With optB88-vdW, we obtain for a freestanding sheet of zirconium diselenide a mean in-plane Young's modulus of the sheet of 64.32 N/m. With PBEsol, we obtain for a sheet of HgCl2 a mean in-plane Young's modulus of the sheet of 10.35 N/m. With PET-OMAD-S (machine-learned potential), we obtain for a freestanding sheet of ordered Sn₀.₅Ge₀.₅Se₀.₅Te₀.₅ a mean in-plane Young's modulus of the sheet of 32.32 N/m. With LDA, we obtain for a sheet of CdZnBr4 a mean in-plane Young's modulus of the sheet of 34.22 N/m.